First-principles data

[PBEsol, with HSE06's band energies] Ag2GaAlO4 (P-3m1): weighted hole mobility = 380 cm²/(V s), hole mobility in the basal plane, where the crystal is tetragonal, trigonal or hexagonal = 11 cm²/(V s)